Relaxed structures from a DFT study of an N vacancy near the interface of Si2N2O on Si(001)

They can include metastable forms and reference structures, such as a clean host or a free molecule. Learned potentials proposed many of the starting structures, and made any amorphous part.

A periodic cell (H16N99O50Si322, net moment 1 μB), relaxed in HSE06:
487
Lattice="11.5491 11.5491 0 -11.5491 11.5491 0 -0.0578 0.2343 28.0609" pbc="T T T"
O -4.19 7.504 0.089
O 7.326 7.491 0.088
N -0.223 0.234 0.166
N -0.22 11.773 0.161
N -8.044 14.879 0.37
N 3.507 14.88 0.381
Si -2.039 3.914 0.722
Si -5.003 11.504 0.671
Si 6.543 11.501 0.675
Si -2.048 15.456 0.736
Si 5.865 7.638 0.849
Si -5.65 7.639 0.859
Si 1.365 7.765 0.889
Si -10.168 11.887 0.888
Si 1.38 11.88 0.893
Si -6.448 15.243 0.941
Si 5.104 15.246 0.945
Si 1.361 19.317 0.925
Si -1.072 7.805 1.009
Si -1.844 11.649 0.974
Si 9.705 11.652 0.982
Si -1.075 19.352 1.017
Si 2.078 4.021 1.138
Si 2.082 15.567 1.159
Si -9.656 9.812 2.047
Si 1.894 9.802 2.036
Si -1.922 5.865 2.094
Si 5.956 9.649 2.092
Si -5.584 9.653 2.094
Si -5.732 13.358 2.126
Si 5.816 13.357 2.126
Si -1.927 17.413 2.1
Si 5.581 5.717 2.187
Si 5.593 17.266 2.192
Si -2.016 2.062 2.253
Si -1.791 9.68 2.255
Si -2.019 13.603 2.258
Si -1.793 21.229 2.258
Si 1.674 2.086 2.412
Si 1.922 5.983 2.358
Si 1.674 13.627 2.42
Si 1.922 17.529 2.379
Si -7.649 9.756 3.378
Si 3.895 9.754 3.377
Si -3.903 5.809 3.456
Si -7.743 13.459 3.49
Si 3.806 13.457 3.494
Si -3.911 17.36 3.453
Si -0.069 5.771 3.6
Si -3.763 9.616 3.57
Si 7.78 9.612 3.567
Si 0.093 9.741 3.617
Si -3.919 13.533 3.602
Si 7.632 13.536 3.598
Si -0.075 17.318 3.61
Si 0.089 21.294 3.623
Si -0.185 2.037 3.746
Si 3.822 5.926 3.691
Si 3.831 17.477 3.695
Si -0.188 13.584 3.751
Si -3.877 3.932 4.906
Si -3.867 7.701 4.916
Si -0.017 7.758 4.919
Si -7.684 7.895 4.919
Si 3.862 7.892 4.917
Si -7.722 11.587 4.89
Si -3.85 11.574 4.917
Si 3.825 11.584 4.891
Si 7.696 11.574 4.912
Si -7.716 15.425 4.87
Si 3.834 15.424 4.871
Si -3.878 15.483 4.904
Si -3.87 19.249 4.916
Si -0.018 19.309 4.922
Si -0.039 0.071 5.018
Si -0.035 11.615 5.017
Si -0.07 3.942 5.052
Si -0.072 15.488 5.058
Si -2.006 3.927 6.342
Si 1.929 3.885 6.273
Si -1.946 7.739 6.301
Si -5.781 7.794 6.303
Si 1.921 7.776 6.275
Si 5.764 7.792 6.302
Si -9.625 11.609 6.298
Si -5.792 11.6 6.259
Si -1.969 11.584 6.338
Si 1.924 11.609 6.302
Si 5.754 11.598 6.257
Si 9.574 11.585 6.338
Si 1.93 15.432 6.276
Si -5.807 15.476 6.254
Si -2.008 15.477 6.345
Si 5.742 15.476 6.255
Si -1.949 19.289 6.301
Si 1.922 19.324 6.274
Si 1.937 5.817 7.615
Si 5.734 5.83 7.643
Si -5.786 13.546 7.614
Si 5.754 13.544 7.612
Si 1.936 17.364 7.616
Si 5.732 17.38 7.643
Si -1.967 5.83 7.695
Si -5.787 9.713 7.667
Si -1.971 9.664 7.689
Si 1.896 9.686 7.662
Si 5.756 9.711 7.667
Si 9.57 9.664 7.689
Si -9.628 13.534 7.652
Si -1.966 13.532 7.67
Si 1.921 13.533 7.658
Si 9.575 13.532 7.67
Si -1.966 17.381 7.698
Si 1.895 21.236 7.657
Si -0.022 1.985 8.994
Si -3.904 5.818 9.036
Si 0.007 5.787 8.985
Si 3.82 5.806 9.017
Si -7.723 9.7 9.018
Si -0.021 9.676 9.027
Si 3.824 9.702 9.026
Si -3.888 13.536 9.019
Si -0.019 13.534 9.003
Si 7.647 13.534 9.016
Si -7.704 13.558 8.992
Si 3.843 13.555 9.001
Si 0.008 17.333 8.988
Si -3.902 17.368 9.037
Si 3.819 17.351 9.019
Si -0.025 21.224 9.019
Si -3.89 9.705 9.056
Si 7.649 9.702 9.058
Si 0.004 7.706 10.328
Si 3.822 7.741 10.339
Si 0.001 19.256 10.324
Si 3.821 19.29 10.332
Si -0.011 3.881 10.396
Si 7.636 7.749 10.371
Si -3.903 7.751 10.365
Si -3.88 11.647 10.414
Si -0.017 11.626 10.373
Si 7.642 11.644 10.413
Si -7.714 11.659 10.361
Si 3.83 11.658 10.377
Si -7.735 15.438 10.415
Si -3.882 15.43 10.418
Si -0.006 15.431 10.407
Si 3.808 15.436 10.423
Si 7.645 15.427 10.415
Si -0.025 23.174 10.359
Si -1.933 7.713 11.645
Si -1.939 19.258 11.639
Si -5.832 7.71 11.706
Si 1.915 7.739 11.701
Si 5.71 7.711 11.724
Si -1.928 11.631 11.743
Si 9.601 11.628 11.716
Si -9.64 11.69 11.712
Si 1.908 11.696 11.738
Si 1.913 19.29 11.694
Si -1.949 3.863 11.752
Si 1.89 3.878 11.812
Si -5.82 11.656 11.763
Si 5.713 11.652 11.791
Si -5.815 15.409 11.785
Si -1.933 15.418 11.777
Si 1.891 15.424 11.829
Si 5.718 15.403 11.803
Si -1.93 21.186 12.947
Si -1.991 5.829 13.043
Si -1.908 9.633 12.974
Si -5.855 9.661 12.983
Si 1.905 9.72 12.964
Si 5.674 9.656 13.021
Si 1.903 21.273 12.951
Si 1.92 5.848 13.118
Si -5.804 17.338 13.113
Si 5.734 17.347 13.11
Si -1.973 17.39 13.064
Si 1.917 17.404 13.118
Si -9.666 13.517 13.249
Si -5.826 13.535 13.241
Si -1.882 13.504 13.199
Si 9.634 13.498 13.162
Si 1.884 13.521 13.287
Si 5.694 13.53 13.277
Si -3.883 9.533 14.202
Si 7.664 9.531 14.209
Si -7.778 9.676 14.333
Si 0.023 9.798 14.316
Si -0.004 21.355 14.275
Si -0.072 5.942 14.37
Si 3.742 9.668 14.38
Si -0.056 17.52 14.398
Si -3.885 5.76 14.455
Si 3.852 5.754 14.511
Si -3.819 13.476 14.522
Si 7.717 13.472 14.524
Si -3.876 17.314 14.465
Si 3.845 17.332 14.509
Si -0.053 1.99 14.658
Si -7.756 13.49 14.682
Si -0.025 13.554 14.732
Si 3.766 13.49 14.756
Si -3.889 11.358 15.588
Si 7.649 11.355 15.597
Si -3.966 7.735 15.714
Si 3.767 7.753 15.733
Si -0.049 7.94 15.66
Si -3.948 19.288 15.731
Si 3.771 19.338 15.718
Si -0.022 19.533 15.668
Si -0.034 4.119 15.805
Si -3.753 3.878 15.892
Si -7.752 11.414 15.905
Si -3.734 15.43 15.896
Si 0.007 15.726 15.87
Si -0.111 23.018 15.941
Si -0.087 11.44 16.01
Si 3.749 11.378 15.992
Si -7.745 15.479 16.065
Si 3.796 15.541 16.094
Si -2.02 8.207 16.89
Si -5.7 10.676 16.891
Si 5.841 10.681 16.912
Si -1.995 19.769 16.909
Si 1.811 7.543 17.017
Si -5.9 8.172 17.051
Si 5.652 8.161 17.057
Si 1.853 19.416 17.086
Si -2.186 11.108 17.163
Si 9.364 11.119 17.162
Si -5.653 15.191 17.218
Si 5.885 15.224 17.236
Si -1.833 4.405 17.289
Si 1.764 4.456 17.281
Si -9.716 11.081 17.264
Si -1.823 15.976 17.319
Si 1.805 16.222 17.342
Si 1.8 11.124 17.471
N 1.647 6.068 17.986
N -2.464 9.574 18.024
N 9.104 9.591 18.041
O -2.252 12.538 18.01
O 9.29 12.548 18.008
N 1.692 17.875 18.038
N 1.911 20.981 17.987
H -1.511 3.343 18.26
N -5.454 13.724 18.254
N 6.083 13.758 18.274
H -1.501 14.904 18.282
Si -1.786 6.567 18.436
O 5.331 7.242 18.414
O -6.218 7.274 18.427
O 1.424 3.36 18.453
Si -1.778 18.142 18.472
N -9.603 12.151 18.628
N 1.962 12.384 18.639
O 1.509 15.152 18.555
N -5.237 16.22 18.608
N 6.301 16.251 18.624
Si -5.375 12.031 18.723
Si 6.158 12.063 18.731
N -3.279 7.146 19.092
N -3.285 18.719 19.097
Si 1.718 2.138 19.446
Si 5.505 5.955 19.405
Si 5.514 17.544 19.429
Si -3.238 8.844 19.462
Si 8.305 8.867 19.472
Si 1.68 9.553 19.491
Si -2.683 13.01 19.488
Si 8.854 13.016 19.486
Si 1.762 13.866 19.488
Si -4.904 14.795 19.496
Si 6.65 14.828 19.511
Si 1.129 6.529 19.608
N -0.513 7.024 19.587
N -6.667 11.2 19.604
N 4.852 11.257 19.608
N -0.524 18.606 19.648
Si -8.209 11.866 19.717
Si 3.321 11.97 19.741
Si 1.122 18.12 19.696
Si 1.671 21.004 19.695
H -3.621 6.673 19.921
O -4.712 9.389 19.933
O 6.824 9.422 19.915
O 0.09 9.629 19.862
N -4.036 12.028 19.874
N 7.497 12.049 19.88
H -3.646 18.243 19.918
N 4.111 5.108 19.962
N -8.18 13.575 19.969
N 3.401 13.666 20.043
N -3.304 14.564 19.961
N 8.254 14.578 19.961
N 4.122 16.72 20.026
O 0.097 21.21 20.042
N 2.132 7.954 20.179
O 10.125 12.725 20.446
O -1.399 12.758 20.443
N 2.12 19.466 20.354
Si -0.663 8.403 20.641
N -8.996 10.61 20.627
N 2.507 10.664 20.568
Si -7.433 14.947 20.644
Si 5.52 10.046 20.736
Si 4.151 15.021 20.718
Si -0.698 19.962 20.725
N 1.35 5.321 20.758
O -5.262 6.489 20.831
O 6.25 6.472 20.814
Si -6.011 10.014 20.758
O -5.843 14.652 20.827
N 1.348 16.898 20.817
N -2.277 8.813 20.901
O 5.745 14.723 20.87
N -2.314 20.365 20.935
N 0.813 2.477 20.951
N 0.82 14.1 20.983
Si 3.008 5.468 21.205
Si 3.005 17.071 21.261
N -6.804 8.602 21.446
N 4.734 8.619 21.392
Si -0.703 2.067 21.598
Si -4.044 11.893 21.588
Si 7.494 11.906 21.595
Si -0.698 13.66 21.602
Si -3.105 3.275 21.677
Si 3.071 8.161 21.701
Si -3.124 14.818 21.675
O -1.494 3.498 21.782
Si 1.345 3.908 21.77
O -1.52 15.072 21.794
Si 1.357 15.499 21.835
Si 3.09 19.708 21.821
N 3.061 3.882 21.857
N 3.075 15.488 21.918
N -5.509 11.146 21.995
N 6.026 11.159 21.989
H -3.83 4.454 22.124
Si -5.625 7.46 22.11
Si 5.896 7.466 22.08
O -0.007 8.203 22.122
H -3.883 15.981 22.111
Si 2.405 10.789 22.242
O -0.038 19.743 22.196
Si -9.114 10.79 22.297
N -2.816 10.99 22.323
N 8.706 10.992 22.345
N 3.083 6.614 22.439
Si -2.832 9.304 22.445
Si 8.68 9.308 22.476
N -3.503 13.323 22.483
N 8.046 13.334 22.488
N 3.068 18.168 22.539
N -4.35 8.485 22.719
N 7.162 8.485 22.721
O -7.924 11.742 22.732
O 3.605 11.713 22.725
O -10.459 11.449 22.843
O 1.076 11.463 22.814
N 2.564 9.254 22.914
N -8.952 9.275 23.007
N -0.796 1.425 23.217
Si -6.404 11.888 23.225
Si 5.12 11.884 23.221
N -0.792 12.998 23.215
N 0.809 4.273 23.418
N 5.38 6.409 23.449
Si -2.397 12.277 23.397
Si 9.137 12.277 23.411
N -6.374 13.599 23.389
N 5.156 13.596 23.385
H -5.499 14.102 23.415
H 6.037 14.089 23.402
N -6.16 6.404 23.476
N 0.809 15.844 23.474
H -4.721 8.839 23.6
H 6.777 8.816 23.604
Si -0.438 8.075 23.688
Si -0.46 19.633 23.757
Si 0.818 1.105 23.891
Si 3.768 6.001 23.944
O -3.603 6.063 23.864
N -1.017 6.505 23.911
N -1.79 9.139 23.879
Si 0.82 12.654 23.883
O -3.608 17.608 23.865
N -1.825 20.689 23.913
N -9.349 13.698 23.961
N 2.199 13.704 23.967
Si 3.779 17.546 24.006
N -1.026 18.062 23.973
Si -7.678 14.176 24.294
Si 3.872 14.177 24.312
N 3.493 4.342 24.414
Si -0.233 5.108 24.403
N 3.499 15.887 24.47
Si -0.234 16.672 24.462
Si -5.016 5.983 24.623
Si 2.197 9.346 24.579
Si -5.031 17.543 24.608
Si 1.892 3.709 24.664
Si 1.894 15.252 24.697
Si 2.184 20.916 24.658
Si -2.334 5.958 24.813
N 0.883 8.209 24.793
N -6.135 11.374 24.822
N 5.401 11.374 24.819
Si -2.355 17.495 24.837
H 1.77 10.682 24.877
N -3.009 11.58 24.893
N 8.523 11.588 24.91
N 0.871 19.772 24.855
N -1.672 4.371 25.014
H -9.8 10.701 24.953
N -1.676 15.917 25.042
H -6.345 10.436 25.132
H 5.178 10.437 25.128
Si -2.321 10.044 25.252
Si 9.204 10.055 25.278
O 6.552 16.043 25.256
O -5.004 16.058 25.26
N 3.198 6.808 25.368
O 0.575 12.263 25.441
N 3.205 18.363 25.419
O -10.984 12.284 25.452
O 6.425 7.16 25.747
O 3.448 9.305 25.689
N 0.685 5.529 25.846
Si 1.508 6.992 25.84
O -5.101 7.136 25.773
O -8.111 9.322 25.76
N 0.677 17.092 25.904
Si 1.51 18.547 25.89
N -7.418 13.65 25.964
N 4.127 13.64 25.978
O -3.444 9.199 26.081
O 8.089 9.209 26.116
Si 5.42 12.542 26.071
Si -6.124 12.551 26.065
N -4.673 13.521 26.134
N 6.866 13.519 26.148
O -2.623 6.701 26.23
O -2.664 18.238 26.248
N 1.647 3.259 26.331
O -1.123 10.495 26.264
N -1.747 13.294 26.325
N 9.794 13.306 26.328
O -1.136 22.058 26.275
Si -1.783 3.453 26.445
Si -3.283 12.537 26.361
Si 8.26 12.546 26.375
N 1.636 14.799 26.355
Si -0.564 12.029 26.533
Si 10.975 12.043 26.541
Si -1.782 14.987 26.464
Si -3.834 7.725 26.594
Si 3.537 7.962 26.616
Si -4.664 15.183 26.61
Si 6.882 15.182 26.614
Si -3.864 19.277 26.596
Si 3.541 19.515 26.665
Si -8.604 13.994 27.143
Si 0.805 4.433 27.247
Si 2.944 13.991 27.159
Si 0.8 15.973 27.279
N -3.168 3.895 27.372
N 1.975 7.684 27.36
N -3.171 15.43 27.383
N 1.983 19.235 27.407
O -6.098 11.696 27.461
O 5.453 11.679 27.462
O -5.752 15.766 27.609
O 5.797 15.772 27.611
N -0.753 4.003 27.69
O -6.838 8.028 27.74
O 4.687 8.029 27.716
H -1.541 8.175 27.661
N -0.757 15.531 27.715
H -1.537 19.713 27.665
O -9.148 12.576 27.786
O 2.407 12.571 27.798
N -3.405 11.847 27.999
N 8.143 11.852 28.009

A periodic cell (H16N99O50Si322, charge -1), relaxed in HSE06:
487
Lattice="11.5491 11.5491 0 -11.5491 11.5491 0 -0.0578 0.2343 28.0609" pbc="T T T"
O -4.183 7.506 0.086
O 7.328 7.491 0.093
N -0.214 11.771 0.148
N -0.227 0.233 0.167
N -8.043 14.878 0.374
N 3.508 14.884 0.372
Si -2.045 3.91 0.717
Si -4.996 11.501 0.671
Si 6.537 11.499 0.661
Si -2.044 15.452 0.734
Si 5.865 7.643 0.849
Si -5.644 7.639 0.855
Si 1.365 7.771 0.89
Si -10.172 11.887 0.892
Si 1.383 11.884 0.883
Si -6.447 15.242 0.942
Si 5.105 15.246 0.937
Si 1.365 19.319 0.921
Si -1.072 7.808 1.01
Si -1.836 11.649 0.965
Si 9.7 11.653 0.981
Si -1.073 19.354 1.016
Si 2.079 4.023 1.14
Si 2.083 15.569 1.151
Si -9.657 9.813 2.049
Si 1.895 9.809 2.036
Si -1.923 5.865 2.09
Si -5.581 9.653 2.093
Si 5.954 9.654 2.09
Si -5.731 13.358 2.126
Si 5.812 13.357 2.117
Si -1.925 17.413 2.097
Si 5.58 5.719 2.186
Si 5.596 17.267 2.188
Si -2.02 2.063 2.253
Si -1.787 9.684 2.254
Si -2.016 13.601 2.256
Si -1.795 21.231 2.257
Si 1.672 2.088 2.414
Si 1.922 5.986 2.358
Si 1.673 13.631 2.414
Si 1.922 17.53 2.375
Si -7.648 9.761 3.378
Si 3.894 9.761 3.377
Si -3.902 5.813 3.455
Si -7.744 13.463 3.491
Si 3.805 13.461 3.49
Si -3.911 17.365 3.451
Si -0.071 5.776 3.599
Si -3.761 9.622 3.57
Si 7.778 9.619 3.567
Si 0.095 9.75 3.618
Si -3.917 13.537 3.601
Si 7.627 13.538 3.595
Si -0.074 17.323 3.609
Si 0.088 21.299 3.624
Si -0.189 2.043 3.747
Si 3.822 5.931 3.691
Si -0.186 13.589 3.749
Si 3.832 17.481 3.691
Si -3.879 3.936 4.904
Si 3.832 3.881 4.87
Si -3.865 7.706 4.915
Si -0.017 7.765 4.918
Si -7.683 7.899 4.917
Si 3.861 7.898 4.916
Si -7.722 11.592 4.891
Si -3.85 11.58 4.918
Si 3.825 11.592 4.891
Si 7.694 11.58 4.913
Si 3.833 15.43 4.869
Si -3.879 15.488 4.903
Si -3.873 19.255 4.915
Si -0.02 19.315 4.922
Si -0.041 0.077 5.02
Si -0.036 11.623 5.019
Si -0.072 3.948 5.053
Si -0.073 15.493 5.057
Si -2.008 3.934 6.343
Si 1.928 3.893 6.275
Si -1.945 7.749 6.3
Si -5.781 7.802 6.301
Si 1.92 7.785 6.275
Si 5.762 7.801 6.302
Si -9.626 11.618 6.3
Si -5.793 11.609 6.261
Si -1.97 11.594 6.342
Si 1.923 11.617 6.304
Si 5.753 11.607 6.26
Si 9.573 11.593 6.34
Si 1.929 15.44 6.275
Si -5.808 15.484 6.254
Si -2.009 15.486 6.345
Si 5.741 15.483 6.255
Si -1.952 19.298 6.301
Si 1.922 19.332 6.273
Si 1.935 5.826 7.617
Si 5.729 5.84 7.643
Si -5.789 13.556 7.618
Si 5.755 13.555 7.615
Si 1.935 17.374 7.615
Si 5.733 17.39 7.641
Si -1.965 5.84 7.695
Si -5.787 9.721 7.668
Si -1.971 9.673 7.691
Si 1.894 9.695 7.664
Si 5.753 9.719 7.669
Si 9.567 9.672 7.691
Si -9.629 13.544 7.656
Si -1.97 13.544 7.675
Si 1.92 13.543 7.659
Si 9.574 13.541 7.674
Si -1.97 17.391 7.698
Si 1.894 21.244 7.658
Si -0.023 1.998 9
Si -3.902 5.832 9.034
Si 0.007 5.799 8.989
Si 3.818 5.818 9.021
Si -7.724 9.711 9.019
Si -0.022 9.686 9.031
Si 3.822 9.711 9.029
Si -0.021 13.545 9.006
Si 7.647 13.547 9.023
Si -7.705 13.571 8.998
Si -3.893 13.552 9.026
Si 3.842 13.565 9.003
Si 0.005 17.346 8.986
Si -3.908 17.383 9.038
Si 3.819 17.363 9.017
Si -0.026 21.234 9.02
Si -3.89 9.717 9.058
Si 7.646 9.711 9.062
Si 0.004 7.718 10.334
Si 3.818 7.752 10.346
Si -0.002 19.267 10.326
Si 3.82 19.301 10.333
Si -0.01 3.896 10.404
Si -3.901 7.763 10.367
Si 7.629 7.761 10.379
Si -0.019 11.638 10.377
Si 11.523 11.635 10.362
Si -7.714 11.669 10.364
Si -3.881 11.659 10.418
Si 3.827 11.669 10.379
Si 7.637 11.654 10.417
Si -0.01 15.445 10.405
Si 3.809 15.449 10.421
Si 7.654 15.446 10.417
Si -7.74 15.453 10.422
Si -3.896 15.452 10.424
Si -1.942 19.27 11.643
Si -5.832 7.723 11.706
Si -1.934 7.727 11.651
Si 5.703 7.726 11.736
Si 1.913 7.754 11.712
Si -1.93 11.642 11.749
Si 9.599 11.64 11.718
Si -9.642 11.703 11.715
Si 1.907 11.706 11.742
Si 1.912 19.302 11.695
Si -1.945 3.887 11.764
Si 1.888 3.898 11.824
Si -5.821 11.669 11.768
Si 5.708 11.66 11.797
Si -5.827 15.436 11.802
Si -1.943 15.438 11.77
Si 1.889 15.439 11.824
Si 5.725 15.422 11.794
Si -1.902 9.644 12.983
Si -9.648 9.736 12.952
Si -5.851 9.672 12.987
Si 1.902 9.735 12.977
Si 5.657 9.667 13.037
Si -1.936 21.199 12.951
Si -1.975 5.852 13.064
Si 1.915 5.866 13.136
Si -5.831 17.364 13.143
Si -1.979 17.403 13.069
Si 1.915 17.416 13.118
Si 5.738 17.362 13.108
Si -1.891 13.528 13.188
Si 9.634 13.512 13.163
Si -5.832 13.551 13.244
Si -9.668 13.53 13.253
Si 1.883 13.541 13.28
Si 5.699 13.552 13.264
Si -3.88 9.538 14.207
Si 7.656 9.541 14.213
Si -7.777 9.689 14.333
Si 0.022 9.805 14.333
Si -0.007 21.367 14.276
Si -0.063 5.99 14.406
Si 3.731 9.681 14.408
Si -0.059 17.532 14.4
Si -3.884 5.774 14.458
Si -3.823 13.49 14.52
Si 7.716 13.48 14.52
Si -3.885 17.33 14.471
Si 3.847 17.347 14.507
Si 3.827 5.808 14.558
Si -0.056 2.007 14.661
Si -7.759 13.509 14.688
Si 3.778 13.515 14.734
Si -0.038 13.578 14.713
Si -3.887 11.37 15.585
Si 7.638 11.366 15.599
Si -3.946 7.742 15.728
Si 7.583 7.753 15.74
Si 0.026 7.975 15.725
Si 3.776 19.35 15.717
Si -0.026 19.545 15.667
Si -0.036 4.137 15.805
Si 3.68 7.796 15.815
Si -3.755 3.885 15.887
Si -7.751 11.426 15.905
Si -3.742 15.442 15.899
Si 0.009 15.736 15.869
Si -0.115 23.03 15.942
Si 3.727 11.433 15.975
Si -0.079 11.486 15.987
Si -7.762 15.496 16.077
Si 3.801 15.554 16.086
Si -1.986 8.217 16.893
Si -5.697 10.682 16.886
Si 5.816 10.7 16.901
Si -2.002 19.775 16.907
Si -5.892 8.173 17.052
Si 5.622 8.17 17.059
Si -2.172 11.125 17.149
Si 1.854 19.423 17.082
Si 9.356 11.121 17.161
Si -5.666 15.198 17.221
Si 5.886 15.224 17.235
Si -1.841 4.413 17.283
Si 1.745 4.468 17.3
Si 1.794 7.684 17.288
Si -9.716 11.085 17.262
Si -1.823 15.982 17.316
Si 1.813 16.229 17.342
Si 1.785 11.168 17.452
N 1.633 6.046 18.026
N -2.461 9.592 18.009
N 9.101 9.594 18.043
O 9.286 12.548 18.009
O -2.258 12.553 18.001
N 1.696 17.884 18.034
N 1.911 20.986 17.985
H -1.529 3.341 18.246
N -5.455 13.727 18.252
N 6.079 13.76 18.276
H -1.5 14.912 18.28
Si -1.784 6.565 18.445
O 5.329 7.244 18.426
O -6.223 7.27 18.424
O 1.4 3.342 18.452
Si -1.777 18.146 18.467
N -9.601 12.146 18.63
N 1.938 12.412 18.637
O 1.536 15.177 18.57
N -5.253 16.222 18.615
N 6.31 16.251 18.621
Si -5.373 12.034 18.719
Si 6.143 12.061 18.731
N -3.283 7.163 19.08
N -3.284 18.717 19.093
Si 1.716 9.341 19.274
Si 1.716 2.132 19.448
Si 5.491 5.957 19.417
Si -3.222 8.861 19.447
Si 5.512 17.537 19.423
Si 8.297 8.864 19.47
Si -2.684 13.017 19.482
Si 8.846 13.009 19.488
Si 1.774 13.872 19.49
Si -4.908 14.796 19.496
Si 6.65 14.828 19.512
N -0.538 6.943 19.64
N -6.663 11.201 19.604
N 4.843 11.245 19.6
N -0.52 18.611 19.643
Si 1.116 6.466 19.652
O 0.134 9.524 19.744
Si -8.205 11.868 19.716
Si 3.281 11.917 19.72
Si 1.126 18.127 19.691
Si 1.673 21.01 19.693
H -3.631 6.695 19.909
O -4.701 9.395 19.931
O 6.816 9.409 19.914
N -4.035 12.034 19.871
N 7.489 12.043 19.879
H -3.653 18.237 19.907
N 4.106 5.104 19.99
N -8.178 13.577 19.963
N -3.305 14.57 19.96
N 8.254 14.572 19.964
N 4.122 16.705 20.015
O 0.099 21.214 20.045
N 3.4 13.627 20.064
N 2.141 7.843 20.25
O 10.119 12.711 20.446
O -1.402 12.763 20.437
N 2.125 19.471 20.35
N 2.499 10.544 20.472
Si -0.638 8.384 20.613
N -8.99 10.611 20.627
Si 5.498 10.027 20.726
Si -7.43 14.946 20.653
Si 4.146 14.992 20.716
Si -0.699 19.963 20.722
N 1.338 5.259 20.8
O -5.265 6.481 20.826
Si -6.002 10.013 20.752
O -5.84 14.64 20.831
N 1.349 16.91 20.819
O -5.292 18.009 20.822
N -2.247 8.837 20.877
O 5.746 14.724 20.871
N -2.317 20.36 20.933
N 0.824 2.435 20.971
N 0.814 14.114 20.977
Si 2.994 5.458 21.233
Si 3.012 17.063 21.25
N -6.795 8.602 21.442
N 4.729 8.594 21.404
Si -0.703 2.045 21.599
Si -4.039 11.892 21.584
Si 7.483 11.89 21.592
Si -0.697 13.662 21.594
Si -3.102 3.263 21.678
Si 3.059 8.124 21.721
Si -3.126 14.817 21.674
O -1.49 3.477 21.787
Si 1.361 3.86 21.799
O -1.523 15.072 21.799
Si 1.353 15.507 21.828
Si 3.1 19.704 21.813
N 3.078 3.86 21.884
N 3.07 15.484 21.91
N -5.503 11.143 21.994
N 6.02 11.135 21.981
H -3.821 4.445 22.131
Si -5.616 7.457 22.102
Si 5.895 7.455 22.086
O -0.006 8.22 22.114
Si 2.38 10.739 22.141
H -3.888 15.977 22.116
O -0.038 19.741 22.193
Si -9.106 10.785 22.296
N -2.813 10.988 22.318
N 8.697 10.98 22.345
Si -2.812 9.301 22.423
N 3.073 6.585 22.487
Si 8.676 9.297 22.474
N -3.501 13.321 22.481
N 8.039 13.322 22.487
N 3.08 18.163 22.529
O 3.582 11.687 22.62
N -4.329 8.473 22.701
N 7.163 8.473 22.728
O -7.917 11.735 22.738
O -10.454 11.433 22.849
O 1.078 11.448 22.76
N 2.561 9.246 22.907
N -8.942 9.268 23.004
N -0.799 1.402 23.22
Si -6.396 11.878 23.227
Si 5.075 11.862 23.179
N -0.784 12.989 23.203
N 0.809 4.238 23.442
Si -2.39 12.273 23.388
Si 9.129 12.265 23.408
N -6.364 13.587 23.404
N 5.139 13.574 23.357
H 6.032 14.045 23.356
H -5.494 14.098 23.413
N -6.153 6.403 23.474
N 5.384 6.393 23.46
N 0.811 15.842 23.475
H -4.685 8.813 23.594
H 6.762 8.835 23.592
Si -0.427 8.073 23.676
Si 0.832 12.624 23.849
Si -0.458 19.631 23.754
Si 0.817 1.089 23.894
O -3.595 6.062 23.866
N -1.003 6.499 23.907
N -1.784 9.132 23.871
O -3.601 17.603 23.872
N -1.823 20.684 23.913
Si 3.773 5.982 23.968
N -9.345 13.677 23.974
N 2.207 13.683 23.954
Si 3.784 17.539 23.997
N -1.02 18.059 23.975
Si -7.672 14.163 24.3
Si 3.876 14.169 24.297
N 3.497 4.323 24.441
Si -0.223 5.101 24.408
N 3.501 15.877 24.457
Si -0.228 16.67 24.467
Si -5.01 5.978 24.619
Si 2.197 9.353 24.563
Si -5.025 17.532 24.612
Si 1.896 3.685 24.68
Si 1.898 15.229 24.679
Si 2.194 20.91 24.653
Si -2.323 5.959 24.81
N 0.89 8.207 24.79
N -6.129 11.361 24.825
N 5.343 11.366 24.79
Si -2.348 17.492 24.842
H 1.771 10.687 24.867
N -3.002 11.575 24.887
N 8.514 11.577 24.91
N 0.877 19.771 24.852
N -1.668 4.37 25.016
H -9.783 10.695 24.957
N -1.67 15.914 25.046
H -6.339 10.422 25.134
H 5.115 10.433 25.108
Si -2.317 10.038 25.24
O 6.552 16.035 25.246
Si 9.201 10.046 25.277
O -4.995 16.046 25.261
N 3.206 6.791 25.393
O 0.572 12.251 25.415
N 3.206 18.35 25.417
O -10.984 12.271 25.457
O 3.445 9.3 25.68
Si 1.511 6.993 25.843
O -5.094 7.124 25.776
O 6.428 7.141 25.76
O -8.099 9.31 25.752
N 0.684 5.531 25.858
N 0.665 17.102 25.916
Si 1.511 18.547 25.889
Si 5.412 12.53 26.046
N -7.417 13.635 25.974
N 4.131 13.645 25.968
O -3.443 9.195 26.072
O 8.087 9.2 26.117
Si -6.121 12.539 26.067
N -4.67 13.511 26.137
N 6.861 13.508 26.133
O -2.612 6.702 26.228
N 1.642 3.247 26.345
O -1.122 10.488 26.259
N -1.743 13.288 26.32
N 9.792 13.3 26.322
N 1.635 14.8 26.343
O -2.657 18.235 26.255
O -1.143 22.053 26.279
Si -1.783 3.447 26.441
Si -3.278 12.53 26.355
Si 8.257 12.54 26.369
Si -0.559 12.022 26.516
Si 10.971 12.036 26.541
Si -1.778 14.98 26.463
Si -3.827 7.722 26.59
Si 3.537 7.965 26.618
Si -4.661 15.173 26.611
Si 6.88 15.172 26.602
Si -3.862 19.268 26.6
Si 3.548 19.506 26.659
Si 2.948 13.995 27.147
Si -8.602 13.986 27.151
Si 0.803 4.43 27.251
Si 0.801 15.972 27.273
N -3.172 3.884 27.366
N 1.974 7.696 27.363
O 5.458 11.665 27.439
N -3.167 15.422 27.384
N 1.99 19.237 27.405
O -6.092 11.685 27.464
O -5.749 15.758 27.61
O 5.798 15.767 27.603
N -0.757 3.995 27.692
O -6.832 8.022 27.736
O 4.689 8.044 27.718
H -1.54 8.181 27.662
N -0.752 15.52 27.717
H -1.535 19.718 27.665
O -9.145 12.57 27.797
O 2.411 12.575 27.791
N -3.399 11.842 27.996
N 8.14 11.852 28.006
